Computed values

PBE run on CuLi2F4 in P21/c, monoclinic finished: mean atomic volume = 10.3 Å3/atom
r2SCAN run on Cd2ZnF2Br4 in I4/mmm, tetragonal finished: mean atomic volume = 29.9 Å3/atom